Simulation summary

pristine W(110) compared to a-SiO2 with a surface OH density of 4.1 per nm², initial uptake of trichloro(cyclopentadienyl)hafnium after the inhibitor bis(dimethylamino)dimethylsilane (100 Pa; a full layer wherever it stays), precursor at 10 Pa | transition-state theory on optB88-vdW//r2SCAN+rVV10 (no better than guessing on published processes) (remark: r2SCAN+rVV10 missed its lab check on sticking probabilities; first steps on ideal surfaces, not a film's selectivity; one patch of a glass that a learned potential made; the slab has a lower form; this approach missed its lab check on selectivity; uptake on SiO2 may be too high; uptake on W(110) may be too high) | log10(R_W(110)/R_SiO2) for uptake at 250 °C -6.2 | log10(R_W(110)/R_SiO2) for uptake at 350 °C -5.1
gas-phase reaction SiH3OCH3 → SiHOCH3 + H2 | r2SCAN-D4//PBE0-D3(BJ) (remark: not checked against measurements) | enthalpy of reaction at 298 K 191.3 kJ/mol
amorphous hydrogenated silicon carbonitride (a-SiCN:H) containing 39 at.% hydrogen (Si36N22C28H54 model), reaction Si-CH3 + H2 → Si-H + CH4 of one molecule with one Si-CH3 bond, at one 1.85 Å bond picked for a low product, with the attacked Si bonded to 2 N and 2 C, and the leaving C to 3 H and 1 Si at angles of 108°, 110° and 114° to the bond | PBE0-D3(BJ) on r2SCAN+rVV10 geometries (remark: the glass is a bond-switching model) | calculated electronic gap of the cell at k = 0 before the gas molecule enters 5.67 eV | calculated supercell band gap at Γ with the unreacted molecule nearby 5.67 eV | calculated E_g(Γ) at the transition state 5.43 eV | calculated HOMO–LUMO gap of the product cell at Γ 5.66 eV
2H-tungsten diselenide in P63/mmc, No. 194, pair made of the hydrogen interstitial and a nitrogen atom occupying a selenium lattice site, 2H polytype, at the measured lattice, charge 0, C3v symmetry, local vibrational mode: the highest of 5, mainly a stretch of N-H | r²SCAN | mode kinetic energy fraction on the defect H 0.93 | mode kinetic energy fraction on the defect N 0.07 | angle of the mode eigenvector to the crystallographic c axis at the defect's hydrogen atom 0 degrees
the gas-phase dissociation SnMe4 → SnMe3 + CH3 | r2SCAN-D4//ωB97X-D3(BJ) (remark: not checked against measurements) | ΔE_diss(0 K) 2.70 eV
the gas-phase reaction WOCl4(SMe2) → WOCl4 + Me2S | a collision-limit estimate on PBE0-D3(BJ) (remark: not checked against measurements) | log10 of the upper limit to the high-pressure-limit rate constant (s⁻¹) at 200 °C 10.3 | log10 of the upper limit to the high-pressure-limit rate constant (s⁻¹) at 300 °C 11.7 | log10 of the upper limit to the high-pressure-limit rate constant (s⁻¹) at 400 °C 12.6
180° domain wall on the (10-10) plane in wurtzite Al0.083In0.917N, the zigzag inversion boundary IDB*, one random arrangement of 216 sites | r2SCAN+rVV10 | a_single-domain 3.498 angstrom | lattice parameter c of a single domain 5.648 angstrom
SiBr(ads) on TiSi2(021) (C49 structure, Si termination, a < c < b) | rev-vdW-DF2 | shortest Si-Si bond length at the adsorbate/surface interface 2.51 angstrom | shortest Si–Ti bond length between adsorbate and surface 2.68 angstrom | Si-Br bond length of the adsorbed species 2.26 angstrom
amorphous form of AlOF, reaction Al* + 3 F* + 2 SiH4(g) → Al vacancy + AlH2F(g) + 2 SiH3F(g) at a top Al atom (originally bonded to 4 F and 2 O), in a rebuilt form of the surface, 1.39 nm² cell | HSE06-D3(BJ)//r2SCAN+rVV10 (remark: r2SCAN+rVV10 missed its lab check on which materials etch; one site of one small amorphous model) | overall ΔE per removed atom 6.39 eV
amorphous In-Ga-Zn oxide (In:Ga:Zn = 1:3:6), O atom (bonded to 1 In, 1 Ga and 2 Zn; 2.48 Å from the defect) at interstitial H (charge +1; as a hydroxyl; nearest metals Ga at 2.4 Å, Zn at 2.4 Å, Ga at 2.6 Å, In at 2.9 Å and Ga at 3.1 Å) | r²SCAN (remark: such values missed their lab check; a learned potential made the glass) | C_Q(¹⁷O) 2.72 MHz | electric-field-gradient (EFG) asymmetry η 0.75
gas-phase dissociation InMe(vinyl) → InMe + C2H3 | PBE0-D3(BJ)//ωB97X-D3(BJ) (remark: not checked against measurements) | ΔE_diss(0 K) 1.44 eV
3C-SiC in F-43m, Zn on C's site, charge +4, Zn relaxed off the site, like an interstitial beside a vacancy | PBEsol (partly with r2SCAN force constants) + T-matrix (remark: not checked against measurements; the defect's scattering is probably a little low; a weak resonance can come from the cell's size; from a small supercell, whose images affect the defect strongly) | phonon frequency at the scattering resonance 3.1 THz
monoclinic P21/c Hf0.5Zr0.5O2 co-doped with Mg (3.12%) and W (3.12%) on the cation sublattice, stress-free, one quasi-random Hf15Zr15MgWO64 cell | GGA-PBEsol | ⟨ε^S⟩, static relative permittivity 19.9 | smallest principal value of ε_r^S (static) 16.3 | intermediate principal value of the clamped static dielectric tensor 20.8 | largest principal low-frequency dielectric constant, clamped (fixed strain) 22.8
gaseous MoO2Br2 | ωB97X-D3(BJ) | permanent dipole moment 1.25 D
the gas-phase dissociation SiMe2(NEtMe) → SiMe2 + NEtMe | r2SCAN-D4//ωB97X-D3(BJ) (remark: not checked against measurements) | ΔE_diss(0 K) 2.94 eV
In–O bond cleavage in In(OH)F(H2O)-OIn(OH)2(H2O) (a cluster model of In2O3) by HF2⁻ in aqueous solution, 3 further explicit waters, etchant at 1 mol/L, a path on which the metal first binds the new group | LC-ωPBE-D3(BJ)/SMD//B3LYP-D4 (remark: this method missed its lab check; in ωB97M-V/SMD it lies below a neighboring minimum, so is no barrier from that side; includes the metal's uptake of water; the metal may hold too few waters; forms with a further bridge, which can be much lower, were left out) | ΔG‡(TS2) with respect to the separated reactants for In–O bond scission at 25 °C -38.1 kJ/mol